compound  case  theory  remark  shortest bond length Ru-O [Å]  longest bond length Ru-O [Å]  bond length Ru-Rh (to the surface) [Å]  height above the adsorbate-free surface's top heavy atom [Å]
clean Rh(111) surface  Ru atom (bonded to 4 O, and to Rh of the surface) of intact adsorbed RuO4, coverage 1.01 per nm²  r²SCAN+rVV10  partly dissociated, with a bond stretched by over 18%; at best metastable, as a reacted form is lower  1.66  2.05  2.40  2.1